Computed values

zinc-blende ZnS was studied in r2SCAN+rVV10, where its ΔHf equals -1.0 eV per atom. Experiment gives it a formation enthalpy of -205.98 kJ/mol (sphalerite, 298.15 K).

In5Sc3O12 (Ia-3d) was studied in DFT-r2SCAN, where its V/N equals 13 Å3/atom.